Calculated properties

r²SCAN+rVV10 predicts that the calcium cerium bromide CaCe$_{2}$Br$_{6}$ [C2/m, #12] has a formation energy relative to the convex hull of 31 meV/atom, an energy of cohesion of 4.25 eV per atom and a mass density of 4.46 g/cm3.

r²SCAN+rVV10 gives the (100) SnGeTe$_{2}$ surface [Pnma, #62] (terminated by half a plane of Te over Ge, Sn, half a plane of Te, 2 Te, Sn, Ge, Ge, Sn, 2 Te and 2 Te) a surface energy γ of 0.34 J/m^2.